Computed values

monoclinic PdCs2Te2 (C2/m), (100)-oriented surface / r2SCAN / γ_surf 0.31 J/m2
trigonal ThCa26C27Se9 (P3m1), (10-10)-oriented surface / r2SCAN / γ_surf 0.87 J/m2
hexagonal LiNaGe2N2 (P6_3/mmc), face: (0 0 1) / a learned potential, on slabs that it relaxed and DFT didn't / ⟨γ⟩_Wulff (MLIP-relaxed slabs, not DFT-relaxed) 0.87 J/m2 / relative area of the predominant {hkl} family on the equilibrium crystal shape (ECS), from MLIP-optimized slabs without DFT reoptimization 37 % / flatness of the Wulff polyhedron based on surface slabs relaxed only with a machine-learned force field 1.05 / elongation of the equilibrium crystal shape from slabs relaxed with a machine-learned potential rather than DFT 1 / Wulff particle sphericity Ψ (surface slabs relaxed by a machine-learning force field, not DFT) 0.92 / A({001})/A_total in the Wulff construction (slabs relaxed by MLIP only, not DFT) 26 %
tetragonal RhPrSi (P4/nmm) / r2SCAN / ΔH_f -0.99 eV atom⁻¹
AlB2-type MnB2, Cu at infinite dilution / r2SCAN / solution energy of Cu relative to its pure element 1.67 eV / solution enthalpy ΔH_sol of Cu at the solid solubility limit 1.67 eV / Cu solute misfit volume ΔV 2.1 Å3 / change in heat of solution ΔH_sol on going from the elemental reference to saturation 0.00 eV
cubic RhRuY2 (Fm-3m), (110)-oriented surface / r2SCAN / γ_surf 1.65 J/m2
cubic HfB12 (Fm-3m) / r2SCAN / compression modulus 242 GPa
monoclinic TiHf8ScN12 (C2/m) / r2SCAN / net spin moment 0.00 μB per atom
monoclinic Pa2O3(OH)4·5H2O (C2) / r2SCAN+rVV10 / theoretical density 3.96 g/cc / energy relative to competing phases 83 meV/atom / E_coh 4.54 eV atom⁻¹
rhombohedral Be21Zn6GeTe28 (R3) / r2SCAN / theoretical density 5.15 g/cc / energy relative to competing phases 44 meV/atom / E_coh 3.22 eV atom⁻¹
tetragonal Zr2HfN4 (I-42d) / DD-r2SCANH with spin-orbit coupling / DD-r2SCANH minimum direct gap minus fundamental gap 0.00 eV
monoclinic Cu2O (C2/m), (201)-oriented surface / r2SCAN+U (remark: perhaps lowered by a distortion) / γ_surf 0.76 J/m2
LiYGe (Pnma) / r2SCAN / mean atomic volume 20.0 Å³/atom
Li7ZnP (P3m1) / r2SCAN / theoretical density 1.82 g/cc / energy relative to competing phases 56 meV/atom / E_coh 2.11 eV atom⁻¹ / DOS(E_F) 0.12 per eV per atom
orthorhombic CuBSeS (Pna2_1) / the study of doping limits (r2SCAN, against HSE06's band edges) / p-type dopability limit above the valence band edge -0.70 eV / n-type doping limit below the CBM 1.93 eV
monoclinic CdHAsTeO6 (P2_1) / vdW-DF-cx / net spin moment 0.00 μB per atom